We ran r2SCAN meta-GGA on tetragonal Hg$_4$CdF$_{12}$ in I4/mmm and found that its imaginary part of the dielectric constant due to interband transitions at 3 eV is 0.34 and its imaginary part of the dielectric constant due to interband transitions at 5 eV is 1.8.
When orthorhombic RhBi in Pnma is calculated with r2SCAN meta-GGA, the imaginary part of the dielectric constant due to interband transitions at 0.5 eV is 44, the imaginary part of the dielectric constant due to interband transitions at 0.75 eV is 42, the imaginary part of the dielectric constant due to interband transitions at 1 eV is 31, the imaginary part of the dielectric constant due to interband transitions at 1.25 eV is 29, the imaginary part of the dielectric constant due to interband transitions at 1.5 eV is 31 and the imaginary part of the dielectric constant due to interband transitions at 2 eV is 19.
When La3Rh2Al9 in Immm is calculated with r2SCAN meta-GGA, the imaginary part of the dielectric constant due to interband transitions at 3 eV is 14 and the imaginary part of the dielectric constant due to interband transitions at 5 eV is 9.7.
When monoclinic Rh$_2$CuZn in C2/m is calculated with r2SCAN meta-GGA, the imaginary part of the dielectric constant due to interband transitions at 3 eV is 12 and the imaginary part of the dielectric constant due to interband transitions at 5 eV is 5.9.
When orthorhombic CaLa$_2$Cu$_2$Zn$_2$Si$_4$ in Immm is calculated with r2SCAN meta-GGA, the imaginary part of the dielectric constant due to interband transitions at 3 eV is 16 and the imaginary part of the dielectric constant due to interband transitions at 5 eV is 7.9.
We ran r2SCAN meta-GGA on SrZrTiIr2 in I-4m2 and found that its imaginary part of the dielectric constant due to interband transitions at 0.5 eV is 45, its imaginary part of the dielectric constant due to interband transitions at 0.75 eV is 26, its imaginary part of the dielectric constant due to interband transitions at 1 eV is 18, its imaginary part of the dielectric constant due to interband transitions at 1.25 eV is 16, its imaginary part of the dielectric constant due to interband transitions at 1.5 eV is 14 and its imaginary part of the dielectric constant due to interband transitions at 2 eV is 16.
When PdSiP in C2/m is calculated with r2SCAN meta-GGA, the imaginary part of the dielectric constant due to interband transitions at 3 eV is 11 and the imaginary part of the dielectric constant due to interband transitions at 5 eV is 12.
We ran r2SCAN meta-GGA on B2 RuGa and found that its imaginary part of the dielectric constant due to interband transitions at 3 eV is 11 and its imaginary part of the dielectric constant due to interband transitions at 5 eV is 5.4.
We ran r2SCAN meta-GGA on BaCu6As4 in I4/mmm and found that its imaginary part of the dielectric constant due to interband transitions at 0.5 eV is 57, its imaginary part of the dielectric constant due to interband transitions at 0.75 eV is 35, its imaginary part of the dielectric constant due to interband transitions at 1 eV is 30, its imaginary part of the dielectric constant due to interband transitions at 1.25 eV is 19, its imaginary part of the dielectric constant due to interband transitions at 1.5 eV is 10 and its imaginary part of the dielectric constant due to interband transitions at 2 eV is 2.1.
We ran r2SCAN meta-GGA on PtAu4 in Cmmm and found that its imaginary part of the dielectric constant due to interband transitions at 3 eV is 9.5 and its imaginary part of the dielectric constant due to interband transitions at 5 eV is 6.2.
We ran r2SCAN meta-GGA on monoclinic NiSi in C2/m and found that its imaginary part of the dielectric constant due to interband transitions at 0.5 eV is 12, its imaginary part of the dielectric constant due to interband transitions at 0.75 eV is 12, its imaginary part of the dielectric constant due to interband transitions at 1 eV is 13, its imaginary part of the dielectric constant due to interband transitions at 1.25 eV is 14, its imaginary part of the dielectric constant due to interband transitions at 1.5 eV is 15 and its imaginary part of the dielectric constant due to interband transitions at 2 eV is 17.
When LaMg5P4 in P-3m1 is calculated with r2SCAN meta-GGA, the imaginary part of the dielectric constant due to interband transitions at 3 eV is 4.4 and the imaginary part of the dielectric constant due to interband transitions at 5 eV is 15.
We ran r²SCAN+rVV10 on Ba3N2 in P-3m1 and found that its imaginary part of the dielectric constant due to interband transitions at 0.5 eV is 1.9, its imaginary part of the dielectric constant due to interband transitions at 0.75 eV is 15, its imaginary part of the dielectric constant due to interband transitions at 1 eV is 11, its imaginary part of the dielectric constant due to interband transitions at 1.25 eV is 11, its imaginary part of the dielectric constant due to interband transitions at 1.5 eV is 8.0 and its imaginary part of the dielectric constant due to interband transitions at 2 eV is 4.6.
When 9R Cu is calculated with r2SCAN meta-GGA, the imaginary part of the dielectric constant due to interband transitions at 3 eV is 7.0 and the imaginary part of the dielectric constant due to interband transitions at 5 eV is 7.0.
When cubic MgPdPtGa in F-43m is calculated with r2SCAN meta-GGA, the imaginary part of the dielectric constant due to interband transitions at 0.5 eV is 55, the imaginary part of the dielectric constant due to interband transitions at 0.75 eV is 21, the imaginary part of the dielectric constant due to interband transitions at 1 eV is 7.4, the imaginary part of the dielectric constant due to interband transitions at 1.25 eV is 3.9, the imaginary part of the dielectric constant due to interband transitions at 1.5 eV is 3.6 and the imaginary part of the dielectric constant due to interband transitions at 2 eV is 5.2.
When Sc4SiTe3 in I4/mmm is calculated with r2SCAN meta-GGA, the imaginary part of the dielectric constant due to interband transitions at 3 eV is 9.0 and the imaginary part of the dielectric constant due to interband transitions at 5 eV is 7.5.
We ran r2SCAN meta-GGA on tetragonal Sr$_2$Rh$_4$Sn$_3$As in P-4m2 and found that its imaginary part of the dielectric constant due to interband transitions at 0.5 eV is 82, its imaginary part of the dielectric constant due to interband transitions at 0.75 eV is 39, its imaginary part of the dielectric constant due to interband transitions at 1 eV is 43, its imaginary part of the dielectric constant due to interband transitions at 1.25 eV is 30, its imaginary part of the dielectric constant due to interband transitions at 1.5 eV is 21 and its imaginary part of the dielectric constant due to interband transitions at 2 eV is 12.
We ran r2SCAN meta-GGA on Sc4SnSbN2 in P-6m2 and found that its imaginary part of the dielectric constant due to interband transitions at 0.5 eV is 36, its imaginary part of the dielectric constant due to interband transitions at 0.75 eV is 46, its imaginary part of the dielectric constant due to interband transitions at 1 eV is 52, its imaginary part of the dielectric constant due to interband transitions at 1.25 eV is 37, its imaginary part of the dielectric constant due to interband transitions at 1.5 eV is 14 and its imaginary part of the dielectric constant due to interband transitions at 2 eV is 11.
We ran r2SCAN meta-GGA on cubic ZrIr$_7$ in Fm-3m and found that its imaginary part of the dielectric constant due to interband transitions at 3 eV is 24 and its imaginary part of the dielectric constant due to interband transitions at 5 eV is 9.9.
When Mg5AuIn in P4/mmm is calculated with r2SCAN meta-GGA, the imaginary part of the dielectric constant due to interband transitions at 3 eV is 9.0 and the imaginary part of the dielectric constant due to interband transitions at 5 eV is 1.6.
We ran r2SCAN meta-GGA on monoclinic Ca$_2$BiPdO$_6$ in P2$_1$/c and found that its imaginary part of the dielectric constant due to interband transitions at 0.5 eV is 0.05, its imaginary part of the dielectric constant due to interband transitions at 0.75 eV is 0.48, its imaginary part of the dielectric constant due to interband transitions at 1 eV is 5.9, its imaginary part of the dielectric constant due to interband transitions at 1.25 eV is 7.3, its imaginary part of the dielectric constant due to interband transitions at 1.5 eV is 4.2 and its imaginary part of the dielectric constant due to interband transitions at 2 eV is 3.9.
When monoclinic AgZn$_6$Al$_5$ in C2/m is calculated with r2SCAN meta-GGA, the imaginary part of the dielectric constant due to interband transitions at 0.5 eV is 246, the imaginary part of the dielectric constant due to interband transitions at 0.75 eV is 129, the imaginary part of the dielectric constant due to interband transitions at 1 eV is 52, the imaginary part of the dielectric constant due to interband transitions at 1.25 eV is 29, the imaginary part of the dielectric constant due to interband transitions at 1.5 eV is 20 and the imaginary part of the dielectric constant due to interband transitions at 2 eV is 19.
We ran r2SCAN meta-GGA on tetragonal MgRh$_2$Bi in I4/mmm and found that its imaginary part of the dielectric constant due to interband transitions at 0.5 eV is 23, its imaginary part of the dielectric constant due to interband transitions at 0.75 eV is 23, its imaginary part of the dielectric constant due to interband transitions at 1 eV is 28, its imaginary part of the dielectric constant due to interband transitions at 1.25 eV is 29, its imaginary part of the dielectric constant due to interband transitions at 1.5 eV is 22 and its imaginary part of the dielectric constant due to interband transitions at 2 eV is 22.
When tetragonal Zr$_5$Ge$_2$As in I4/mcm is calculated with r2SCAN meta-GGA, the imaginary part of the dielectric constant due to interband transitions at 0.5 eV is 79, the imaginary part of the dielectric constant due to interband transitions at 0.75 eV is 34, the imaginary part of the dielectric constant due to interband transitions at 1 eV is 24, the imaginary part of the dielectric constant due to interband transitions at 1.25 eV is 23, the imaginary part of the dielectric constant due to interband transitions at 1.5 eV is 20 and the imaginary part of the dielectric constant due to interband transitions at 2 eV is 15.
When tetragonal FeNi$_6$Pd in P4/mmm is calculated with r2SCAN meta-GGA, the imaginary part of the dielectric constant due to interband transitions at 0.5 eV is 72, the imaginary part of the dielectric constant due to interband transitions at 0.75 eV is 40, the imaginary part of the dielectric constant due to interband transitions at 1 eV is 42, the imaginary part of the dielectric constant due to interband transitions at 1.25 eV is 38, the imaginary part of the dielectric constant due to interband transitions at 1.5 eV is 30 and the imaginary part of the dielectric constant due to interband transitions at 2 eV is 26.
When monoclinic IrPtB in P2$_1$/m is calculated with r2SCAN meta-GGA, the imaginary part of the dielectric constant due to interband transitions at 3 eV is 10 and the imaginary part of the dielectric constant due to interband transitions at 5 eV is 10.
When monoclinic ScCu$_2$Zn$_2$Ga$_2$ in C2/m is calculated with r2SCAN meta-GGA, the imaginary part of the dielectric constant due to interband transitions at 0.5 eV is 71, the imaginary part of the dielectric constant due to interband transitions at 0.75 eV is 43, the imaginary part of the dielectric constant due to interband transitions at 1 eV is 34, the imaginary part of the dielectric constant due to interband transitions at 1.25 eV is 31, the imaginary part of the dielectric constant due to interband transitions at 1.5 eV is 27 and the imaginary part of the dielectric constant due to interband transitions at 2 eV is 20.
We ran r2SCAN meta-GGA on tetragonal Ba$_2$InGe$_2$ in P4/mbm and found that its imaginary part of the dielectric constant due to interband transitions at 0.5 eV is 26, its imaginary part of the dielectric constant due to interband transitions at 0.75 eV is 39, its imaginary part of the dielectric constant due to interband transitions at 1 eV is 29, its imaginary part of the dielectric constant due to interband transitions at 1.25 eV is 20, its imaginary part of the dielectric constant due to interband transitions at 1.5 eV is 20 and its imaginary part of the dielectric constant due to interband transitions at 2 eV is 20.
We ran r2SCAN meta-GGA on tetragonal MgAg$_3$Zn$_2$ in P4/mmm and found that its imaginary part of the dielectric constant due to interband transitions at 3 eV is 12 and its imaginary part of the dielectric constant due to interband transitions at 5 eV is 2.5.
When tetragonal Ni$_4$RuGa$_5$ in P4/mmm is calculated with r2SCAN meta-GGA, the imaginary part of the dielectric constant due to interband transitions at 0.5 eV is 56, the imaginary part of the dielectric constant due to interband transitions at 0.75 eV is 43, the imaginary part of the dielectric constant due to interband transitions at 1 eV is 21, the imaginary part of the dielectric constant due to interband transitions at 1.25 eV is 14, the imaginary part of the dielectric constant due to interband transitions at 1.5 eV is 12 and the imaginary part of the dielectric constant due to interband transitions at 2 eV is 14.
We ran r2SCAN meta-GGA on cubic V$_2$FeGa in F-43m and found that its imaginary part of the dielectric constant due to interband transitions at 0.5 eV is 38, its imaginary part of the dielectric constant due to interband transitions at 0.75 eV is 25, its imaginary part of the dielectric constant due to interband transitions at 1 eV is 27, its imaginary part of the dielectric constant due to interband transitions at 1.25 eV is 39, its imaginary part of the dielectric constant due to interband transitions at 1.5 eV is 34 and its imaginary part of the dielectric constant due to interband transitions at 2 eV is 26.
When Sr4NTe2 in I4/mmm is calculated with r²SCAN+rVV10, the imaginary part of the dielectric constant due to interband transitions at 0.5 eV is 19, the imaginary part of the dielectric constant due to interband transitions at 0.75 eV is 11, the imaginary part of the dielectric constant due to interband transitions at 1 eV is 3.5, the imaginary part of the dielectric constant due to interband transitions at 1.25 eV is 1.8, the imaginary part of the dielectric constant due to interband transitions at 1.5 eV is 1.2 and the imaginary part of the dielectric constant due to interband transitions at 2 eV is 0.53.